Calculated properties

AgVZr in P4/nmm
functional: PBEsol+DMFT
maximum long-time d-shell magnetic moment in the paramagnetic phase: 0.274 μ_B
largest unscreened (instantaneous) d-shell local moment: 1.924 μ_B
mass enhancement m*/m: 1.185

NbZrN2 in Pmmn
functional: PBEsol+DMFT
maximum long-time d-shell magnetic moment in the paramagnetic phase: 0.083 μ_B
largest unscreened (instantaneous) d-shell local moment: 1.605 μ_B
mass enhancement m*/m: 1.077

InNiBa in P6_3/mmc
functional: PBEsol+DMFT
maximum long-time d-shell magnetic moment in the paramagnetic phase: 0.087 μ_B
largest unscreened (instantaneous) d-shell local moment: 0.957 μ_B
mass enhancement m*/m: 1.209

ZnTiIrGa in F-43m
functional: PBEsol+DMFT
maximum long-time d-shell magnetic moment in the paramagnetic phase: 0.000 μ_B
largest unscreened (instantaneous) d-shell local moment: 1.609 μ_B

RhTeS2 in C2/m, (001) in-plane biaxial strain of +2.4%
functional: PBEsol+DMFT
maximum long-time d-shell magnetic moment in the paramagnetic phase: 0.020 μ_B
largest unscreened (instantaneous) d-shell local moment: 1.178 μ_B
mass enhancement m*/m: 1.012

CuRhIr3 in Cm
functional: PBEsol+DMFT
maximum long-time d-shell magnetic moment in the paramagnetic phase: 0.068 μ_B
largest unscreened (instantaneous) d-shell local moment: 1.260 μ_B
mass enhancement m*/m: 1.034

Ni4Mg3In5 in P-43m
functional: PBEsol+DMFT
maximum long-time d-shell magnetic moment in the paramagnetic phase: 0.040 μ_B
largest unscreened (instantaneous) d-shell local moment: 0.912 μ_B
mass enhancement m*/m: 1.133

Al2ZnNiSr in I4mm
functional: PBEsol+DMFT
maximum long-time d-shell magnetic moment in the paramagnetic phase: 0.052 μ_B
largest unscreened (instantaneous) d-shell local moment: 0.922 μ_B
mass enhancement m*/m: 1.085

1T-palladium diselenide, applied [0001]–[1-100] shear of +1.5%
functional: PBEsol+DMFT
maximum long-time d-shell magnetic moment in the paramagnetic phase: 0.045 μ_B
largest unscreened (instantaneous) d-shell local moment: 0.960 μ_B
mass enhancement m*/m: 1.035

Ag2Ti in P6/mmm
functional: PBEsol+DMFT
maximum long-time d-shell magnetic moment in the paramagnetic phase: 0.352 μ_B
largest unscreened (instantaneous) d-shell local moment: 1.731 μ_B
mass enhancement m*/m: 1.295

VPt in P4/mmm, +4.5% biaxial strain in the (100) plane
functional: PBEsol+DMFT
maximum long-time d-shell magnetic moment in the paramagnetic phase: 0.503 μ_B
largest unscreened (instantaneous) d-shell local moment: 2.012 μ_B
mass enhancement m*/m: 1.511

Nb3ZrN4 in I4/mmm
functional: PBEsol+DMFT
maximum long-time d-shell magnetic moment in the paramagnetic phase: 0.121 μ_B
largest unscreened (instantaneous) d-shell local moment: 1.601 μ_B
mass enhancement m*/m: 1.114

InNi5P in P4/mmm
functional: PBEsol+DMFT
maximum long-time d-shell magnetic moment in the paramagnetic phase: 0.052 μ_B
largest unscreened (instantaneous) d-shell local moment: 0.985 μ_B
mass enhancement m*/m: 1.366

VNb3P4 in P3m1
functional: PBEsol+DMFT
maximum long-time d-shell magnetic moment in the paramagnetic phase: 0.363 μ_B
largest unscreened (instantaneous) d-shell local moment: 1.907 μ_B
mass enhancement m*/m: 1.204

TiIrRhPt in Pmmm
functional: PBEsol+DMFT
maximum long-time d-shell magnetic moment in the paramagnetic phase: 0.066 μ_B
largest unscreened (instantaneous) d-shell local moment: 1.564 μ_B
mass enhancement m*/m: 1.066

Ga2PdRhTi2 in P-6m2
functional: PBEsol+DMFT
maximum long-time d-shell magnetic moment in the paramagnetic phase: 0.152 μ_B
largest unscreened (instantaneous) d-shell local moment: 1.615 μ_B
mass enhancement m*/m: 1.179

GaTi2Ge3 in Amm2, (001) in-plane biaxial strain of +1.6%
functional: PBEsol+DMFT
maximum long-time d-shell magnetic moment in the paramagnetic phase: 0.097 μ_B
largest unscreened (instantaneous) d-shell local moment: 1.640 μ_B
mass enhancement m*/m: 1.136

TiTa2Nb3N6 in P3m1
functional: PBEsol+DMFT
maximum long-time d-shell magnetic moment in the paramagnetic phase: 0.216 μ_B
largest unscreened (instantaneous) d-shell local moment: 1.572 μ_B
mass enhancement m*/m: 1.199

TaTi2GeSi5 in C2
functional: PBEsol+DMFT
maximum long-time d-shell magnetic moment in the paramagnetic phase: 0.037 μ_B
largest unscreened (instantaneous) d-shell local moment: 1.629 μ_B
mass enhancement m*/m: 1.070

karelianite (vanadium(III) oxide), (11-20) in-plane biaxial strain of +1%
functional: PBEsol+DMFT
maximum long-time d-shell magnetic moment in the paramagnetic phase: 1.113 μ_B
largest unscreened (instantaneous) d-shell local moment: 1.895 μ_B
mass enhancement m*/m: 3.145

half-Heusler SnIrNb
functional: PBEsol+DMFT
maximum long-time d-shell magnetic moment in the paramagnetic phase: 0.000 μ_B
largest unscreened (instantaneous) d-shell local moment: 1.709 μ_B

AlCuNiTi in P-6m2
functional: PBEsol+DMFT
maximum long-time d-shell magnetic moment in the paramagnetic phase: 0.189 μ_B
largest unscreened (instantaneous) d-shell local moment: 1.641 μ_B
mass enhancement m*/m: 1.202

Al2NiS4 in C2/m
functional: PBEsol+DMFT
maximum long-time d-shell magnetic moment in the paramagnetic phase: 1.788 μ_B
largest unscreened (instantaneous) d-shell local moment: 1.856 μ_B

WC-type NbN in P-6m2
functional: PBEsol+DMFT
maximum long-time d-shell magnetic moment in the paramagnetic phase: 0.031 μ_B
largest unscreened (instantaneous) d-shell local moment: 1.567 μ_B